First-principles data

Task: estimate the r²SCAN result for trigonal rubidium silver telluride (RbAg3Te2) (P-3m1).
Answer: directional harmonic mean hole mass ⟨1/m_h*⟩⁻¹ 0.529 m_e

Task: estimate the GGA-PBEsol result for rhombohedral ordered AlAs0.6Sb0.4 (R3m).
Answer: directional harmonic mean hole mass ⟨1/m_h*⟩⁻¹ 0.217 m_e, isotropic shear modulus μ (Hill approximation) 34.23 GPa, Hill Young's modulus E_H 86.89 GPa, second-order elastic constant C11 113.8 GPa and second-order elastic constant C12 39.06 GPa

Task: estimate the r²SCAN result for orthorhombic lithium lead selenide (Li2PbSe3) (Imm2) (remark: doubtful: two programs disagree under PBEsol).
Answer: directional harmonic mean hole mass ⟨1/m_h*⟩⁻¹ 0.598 m_e

Task: estimate the LDA result for Sr4SSe3 (P4/mmm).
Answer: directional harmonic mean hole mass ⟨1/m_h*⟩⁻¹ 0.402 m_e